Computed values

Task: estimate the r2SCAN result for an ordered Mg$_{0.9375}$Hg$_{0.0625}$Te$_{0.5}$S$_{0.5}$(100) slab in No. 5.
Answer: specific surface energy 0.62 J/m^2